- V_O + H near the interface of a-Al2O3 on a-InGa3Zn2O8, at a depth of 5.2 Å in amorphous Al2O3 from interface 1: HISS (remark: one site in one model; the passivant doesn't stay bonded at the defect; the same calculation in HSE06 missed its lab check) (+3/+1) charge transition level above the a-InGa3Zn2O8 VBM 3.10 eV
- a Ga vacancy with added H near the interface of amorphous HfO2 on amorphous InGa3Zn2O8, 3.0 Å into the amorphous InGa3Zn2O8 from interface 1: HISS (remark: one site in one model; a metastable level in HSE06; the glass itself may hold the carrier; includes a wider rearrangement of the stack; the same calculation in HSE06 missed its lab check) (0/-1) charge transition level above the a-InGa3Zn2O8 VBM 3.15 eV